Computed values

When an O atom (bonded to 1 In and 2 Ga at 1.78 to 2.05 Å) in amorphous In-Ga-O with In:Ga = 1:1 (quenched structure 1, no defects) is calculated with r2SCAN with semicore states (remark: such values missed their lab check; a learned potential made the glass), the ¹⁷O quadrupole coupling constant (C_Q) is -4.28 MHz.
When single Cu atom on free-standing ML 1H-WS2 with an in-plane S divacancy, both vacancies in the top face at adjacent sites is calculated with RPBE on r2SCAN+rVV10 geometries (remark: the same calculation in r2SCAN+rVV10 missed its lab check), the binding strength at the deepest site, measured from the isolated atom (positive if bound) is 2.15 eV, the relative energy of the permeation transition state (reference: isolated atom) is 2.35 eV, the energy relative to an adatom on the pristine sheet at its deepest site is -1.61 eV and the energy relative to an adatom on the pristine sheet at the transition state for passing through is 2.89 eV.
We ran DLPNO-CCSD(T)/CBS//B3LYP-D4 plus ωB97M-V/SMD solvation on the aqueous cleavage of the Ge-Si bond of Ge(SiH3)(OH)2-SiH3 (a cluster model of SiGe) by water (3 further explicit waters, in pure water, associative path) (remark: this method missed its lab check; the change with temperature is unreliable; ωB97M-V's barriers for Ge and SiGe are far above those from measured etch rates) and found that its log10 of the reaction rate per bond in 1/s from the Eyring equation for pure water at 80 °C is -14.4 and its log10 of the reaction rate per bond in 1/s from the Eyring equation for pure water at 160 °C is -11.0.
When CH2NCH2(ads) → CH2N(ads) + CH2(ads) on mixed-terminated (N/Ti) TiN(100) is calculated with harmonic transition-state theory on rev-vdW-DF2 (remark: this method missed its lab check on barriers), the log10 of the forward rate constant in s⁻¹ at 200 °C is -4.8, the log10 of the forward rate constant in s⁻¹ at 300 °C is -1.5, the log10 of the forward rate constant in s⁻¹ at 400 °C is 0.9 and the log10 of the reverse rate constant in s⁻¹ at 300 °C, per site at unit coverages is 6.0.
We ran PBEsol on HSE06 geometries on interstitial vanadium (V, which isn't a vacancy) in diamond cubic Si (Fd-3m) (charge +1, spin 2, about D2d symmetry, nucleus: Si with 4 Si at 2.35 to 2.36 Å, 4.52 Å from the atom with the most spin, mean of 8 alike) (remark: the ground state is unsure; not a gapped ground state in this method) and found that its local spin population from Voronoi analysis is 0.010 electrons.
When one CO molecule in Si46N32C26H28 model of a-SiCN:H at 21 at% H is calculated with r2SCAN on r2SCAN+rVV10 geometries (remark: not checked against measurements; the glass is a bond-switching model; for the intact gas, which may also react with the glass; in some cells counted from a lower form of the glass), the median over 5 cells of the minimum solution energy (relative to the free gas, negative if bound) is -0.05 eV.
We ran harmonic transition-state theory on rev-vdW-DF2 on the elementary step CH3CH2CH2* + * → CH3CH2CH* + H* on Ni(111) (remark: this method missed its lab check on barriers) and found that its log10 of the forward rate constant in s⁻¹ at 200 °C is 9.8, its log10 of the forward rate constant in s⁻¹ at 300 °C is 10.4, its log10 of the forward rate constant in s⁻¹ at 400 °C is 10.8 and its log10 of the reverse rate constant in s⁻¹ at 300 °C, per site at unit coverages is 7.2.
When MoF6 adsorbed on a full inhibitor layer of acetic acid (bound by AcOH + NH2* → C2H3O2* + NH3; 4.3 per nm²), less one molecule per cell, on non-crystalline Si3N4 with 4.3 surface NH2 and 4.3 surface NH per square nanometer (10 Pa gas pressure, 1.16 nm² cell) is calculated with transition-state theory on HSE06-D3(BJ)//r2SCAN+rVV10 (remark: not checked against measurements; one patch of a glass that a learned potential made; the slab has a lower form; with estimated vibrations), the log10 of the equilibrium fractional coverage by the intact molecule at 400 °C, ignoring reactions is -8.1.
We ran HSE06 on r2SCAN geometries on InAs (space group F-43m) doped with 5.6×10²⁰ cm⁻³ Si occupying 3.12% of the In sublattice (periodic dopant array, charge state q = 0, cell fixed to the undoped r2SCAN+rVV10 lattice, no SOC) (remark: not checked against measurements) and found that its number of delocalised electrons contributed per dopant is 1 and its calculated undoped host band gap is 0.381 eV.
We ran LDA on r2SCAN+rVV10 geometries on a short-circuited NbN(111)/Ga0.67Sc0.33N(0001)/NbN(111) capacitor with a wurtzite film and N-terminated electrodes (8 cation planes in the film, cation-ordered with zigzag chains of the minority species, lattice mismatch taken up by straining the rock-salt NbN, sharp-interface monodomain model) (remark: the same calculation in r2SCAN+rVV10 missed its lab check; the electrode is strained by up to 6.2%; an electrode reconstructed; includes any change in the interface's bonding) and found that its change in electron Schottky barrier height on polarization reversal (P away from minus toward the electrode) is 0.50 eV.
When L11 PtCu (R-3m) (r2SCAN structure) is calculated with PBEsol + Boltzmann transport with a constant mean free path (remark: not checked against measurements), the transverse ordinary magnetoresistance Δρ/ρ0 (three-axis mean, B × mean free path = 100 T·nm) is 0.66 %, the transverse ordinary magnetoresistance Δρ/ρ0 (three-axis mean, B × mean free path = 1000 T·nm) is 20 %, the orbital Δρ/ρ (B ∥ I, three-axis average, Bℓ = 100 T nm) is 0.10 % and the orbital Δρ/ρ (B ∥ I, three-axis average, Bℓ = 1000 T nm) is 3.7 %.
When Mo_Hf point defect in suspended monolayer 1T-HfS2 is calculated with HSE06 (remark: such sites, shapes and spins missed their lab check), the overall spin moment when the charge is 0 is 2 μB, the shortest Mo–S interatomic distance at charge 0 is 2.46 Å, the Bader charge of the Mo atom in charge state 0 is 1.62 e, the overall spin moment when the charge is -1 is 3 μB, the shortest Mo–S interatomic distance at charge -1 is 2.53 Å and the Bader charge of the Mo atom in charge state -1 is 1.42 e.
We ran r2SCAN+rVV10 on SiH2Cl2 adsorbed on the bare (0001) facet of Ti (coverage 0.84 per nm², reacted: split into SiH (on Ti), H (on Ti) and 2 × Cl (on Ti), 1 Si-H and 2 Si-Cl bonds opened) (remark: the slab's magnetism is unchecked; the slab's magnetism is probably much exaggerated) and found that its ΔΦ_ads is 0.22 eV and its absolute net spin population of the adsorbate from Hirshfeld analysis is 0.18 μB.
When gaseous In(CH3O)Cl2 is calculated with ωB97X-D3(BJ), the electric dipole moment is 1.52 D.
When cyclic CH(SiCl)CHCHCHCH adsorbed on Si-terminated NbSi2(10-12) is calculated with r2SCAN+rVV10//rev-vdW-DF2 (remark: the same calculation in rev-vdW-DF2 missed its lab check), the formation energy referenced to gas-phase HCl, SiH4, CH4 and H2 is 4.48 eV.
When tricarbonyl(trimethylenemethane)ruthenium adsorbed on a full inhibitor layer of ethanol (bound by EtOH + OH* → C2H5O* + H2O; 5.6 per nm²), less one molecule per cell, on native copper oxide modeled as Cu2O(100) with 5.6 bridging OH nm⁻² (supercell area of 1.43 nm²) is calculated with transition-state theory on r2SCAN+rVV10 (remark: not checked against measurements; with estimated vibrations), the Arrhenius activation energy for molecular desorption (250 °C) is 0.53 eV, the log10(ν_des / s⁻¹) for desorption of the intact molecule at 250 °C is 17.6, the log10(k_des/s⁻¹) for molecular desorption at 150 °C is 11.2 and the log10(k_des/s⁻¹) for molecular desorption at 250 °C is 12.5.
We ran r2SCAN-D4/SMD//B3LYP-D4 with no outer waters on the aqueous conversion of [Hg(C2H5NO2)(OH)]⁺ (distorted T-shaped, singlet, ligand bound by 1 amine N and 1 carboxyl O, protonated at carboxyl O) to [Hg(C2H5NO2)(OH)]⁺ (linear, singlet, ligand bound by 1 carboxyl O, protonated at amine N) (ligand, in any protonation state: glycinate) (remark: not checked against measurements) and found that its ΔG° at 25 °C is -4.3 kJ/mol.
When the reaction Mo(NMe2)4 → Mo(NMe2)3* + NMe2* (Mo(NMe2)4 = tetrakis(dimethylamido)molybdenum) at a full inhibitor layer of butanethiol (bound by BuSH → C4H9S* + ½ H2; 5.9 per nm²), less one molecule per cell, on clean Mo(110) (supercell area of 1.54 nm²) is calculated with r2SCAN+rVV10 (remark: not checked against measurements; from a constrained structure, not a true saddle; its electronic state is in doubt), the barrier height measured from the adsorbed state is 6.13 eV.
When a Ga atom (neighbours O at 1.83, 1.83 and 1.87 Å; H at 1.62 Å; nearest metal Ga at 3.03 Å; 1.62 Å from the defect) at an O vacancy holding one H (charge -1; as H on metal; the missing O was bonded to 2 In and 1 Ga; nearest metals Ga at 1.8 Å, In at 2.2 Å, In at 2.5 Å, Ga at 3.2 Å and In at 3.5 Å) in a-InGaZnO4 at a low density of 5.24 g/cm³ is calculated with LAK ΔSCF on r2SCAN geometries (remark: not checked against measurements; a learned potential made the glass; metals trap two of the electrons, and in HSE06 such forms are almost never as stable as charge +1; includes a lasting rearrangement of the glass; without the cell's charged background, about 0.2 eV higher per unit of positive charge), the core-electron binding energy shift ΔCEBE of Ga 2p from the Ga mean in the defect-free film is 0.19 eV.
When an As atom (bonded to 3 C) of gaseous trimethylarsine (AsMe3) (free gas-phase molecule) is calculated with HSE06 ΔSCF on r2SCAN+rVV10 geometries (remark: its lab check passed, but lacked some of these elements; its calibration, in a metal, may not carry over), the vacuum-referenced As 3d5/2 core-level binding energy calibrated against one experimental peak is 47.75 eV.
When the initial uptake of tetrakis(tert-butoxo)hafnium after the inhibitor butanethiol (100 Pa; a full layer wherever it stays) on bare Cu(111) as against amorphous HfO2 with 6.7 × 10¹⁴ OH/cm² (at 10 Pa precursor) is calculated with transition-state theory on r2SCAN+rVV10 (no better than guessing on published processes) (remark: this method missed its lab check on sticking probabilities; first steps on ideal surfaces, not a film's selectivity; one patch of a glass that a learned potential made; the limits are for a further step that takes 1 s or no time; this approach missed its lab check on selectivity; uptake on Cu(111) is rough; uptake on HfO2 is rough), the lower limit of log_10[R_uptake(Cu(111))/R_uptake(HfO2)] at 150 °C is -35.0, the lower limit of log_10[R_uptake(Cu(111))/R_uptake(HfO2)] at 250 °C is -28.0, the upper bound for the uptake rate on Cu(111) relative to that on HfO2, as log10, at 150 °C is -20.8 and the upper bound for the uptake rate on Cu(111) relative to that on HfO2, as log10, at 250 °C is -16.3.
When interstitial H at the Σ5 (210)[001] symmetric tilt grain boundary in fluorite NiSi2 (1 solute atom per 1.30 nm²) is calculated with PBEsol (remark: not checked against measurements; the cut leaves faces that lie above the crystal's plain ones), the change in Griffith work of interfacial separation per solute atom (Rice-Wang, negative if embrittling), solute kept at the site where cleavage finds it is -0.37 eV.
We ran r2SCAN-D4//ωB97X-D3(BJ) on gaseous Ni(allyl)2 (name: bis(allyl)nickel) (remark: not checked against measurements) and found that its vertical ionization energy is 7.47 eV, its EA (adiabatic) is -0.06 eV and its vertical detachment energy (VDE) of the anion is 0.91 eV.
We ran r2SCAN+rVV10 on a slab model of the tetragonal ZrO2 (001) surface (P42/nmc, free-standing, 6 cation layers) (indexed with a = 3.6 Å, b = 3.6 Å, c = 5.2 Å, clean slab biaxially strained by +3%, symmetry fixed) (remark: not checked against measurements; keeps its phase only while its symmetry is held; the k-mesh can miss a band edge) and found that its average ionization potential of the two surfaces is 7.22 eV, its electron affinity E_vac − EC (avg. of both sides) is 3.63 eV and its calculated bandgap energy (counting any surface states) is 3.59 eV.